[r2SCAN+rVV10] α-cristobalite SiO₂(101) at a single-silanol coverage of 4.9 groups/nm², etch step (*O)3Si(SH) + HF(g) + H2O(g) → (*O)3SiF + H2O(g) + H2S(g) (HF replacing SH, with H2O as the proton's relay), 1.63 nm² cell (remark: charges from the smooth valence density): Bader charge of the reacting Si atom at the transition state = 3.18 e, Bader charge of the reacting S atom at the transition state = -0.48 e, Bader charge of the reacting F atom at the transition state = -0.85 e, Bader charge of the reacting O atom at the transition state = -1.28 e
[r2SCAN+rVV10] β-phase Si₃N₄(0001) with mixed surface termination, 6.0 NH₂ plus 6.0 NH per nm², etch step (*N)2(*NH)Si(NH2) + H2O(g) → (*N)2Si(NH2)(OH)···*NH2 (H2O adding across the Si-N back bond (to *NH)), 1.50 nm² cell: Bader charge of the reacting Si atom at the transition state = 3.21 e, Bader charge of the reacting N atom at the transition state = -1.92 e, Bader charge of the reacting O atom at the transition state = -1.36 e, Bader charge of the reacting H atom at the transition state = 0.56 e
[r2SCAN+rVV10] otherwise H-passivated 4H-SiC(0001̄) surface with bilayer-high steps, reaction CH3* + H* → CH4(g) (recombinative desorption) at an atom of a step's edge and a top atom bonded to it (Si-CH3 and C-H), 2.62 nm² cell: Bader charge of the reacting Si atom at the transition state = 2.88 e, Bader charge of the reacting H atom at the transition state = 0.22 e